Simulation summary

LiZrRhSn (F-43m), Pd_Rh defect, 1 in every 8 substituted / r²SCAN+rVV10 / computed largest E_g near the Fermi energy 1.351 eV / computed E_gap (HOMO-LUMO) 0.000 eV
K2TlFeO4 (I-4), Ti_Fe defect, 1 in every 4 substituted / r²SCAN50 (remark: not the ground state; doubtful: the moment doesn't fit the electron count, so bands are partly filled on this k-mesh) / computed largest E_g near the Fermi energy 3.637 eV / computed E_gap (HOMO-LUMO) 0.000 eV / cell spin magnetic moment 14.25 Bohr magnetons / largest on-site spin moment 4.310 Bohr magnetons
α-cristobalite silicon(IV) oxide (P41212) / DD-PBE0 / computed largest E_g near the Fermi energy 10.43 eV / computed E_gap (HOMO-LUMO) 10.43 eV [expt.: SiO2 (phase not stated): band gap 9.0 eV (300 K)]
CaAl2O4 (calcium monoaluminate) (P21/m), K_Ca defect, 1 in every 4 substituted / SCAN+rVV10 (remark: doubtful: the moment doesn't fit the electron count, so bands are partly filled on this k-mesh) / computed largest E_g near the Fermi energy 5.721 eV / computed E_gap (HOMO-LUMO) 0.000 eV
Sn3GeS3Se5 (Pm), Ga substituting for Sn (next to 2 S and 4 Se), 1 in 6 / HSE06+D3(BJ) (remark: doubtful) / computed largest E_g near the Fermi energy 0.801 eV
Al7P2As3Sb2 (R3m) / hybrid DFT (HSE06) / computed largest E_g near the Fermi energy 0.928 eV / computed E_gap (HOMO-LUMO) 0.928 eV
SrCO3 (strontium carbonate) (Imm2), B_C defect, 1 in every 8 substituted / DD-PBE0 (remark: doubtful) / computed largest E_g near the Fermi energy 4.201 eV
Rb4KH5 (R-3m), neutral H vacancy (site 2 of 3), 40-atom cell / DFT (r2SCAN) / computed largest E_g near the Fermi energy 2.265 eV / computed E_gap (HOMO-LUMO) 0.833 eV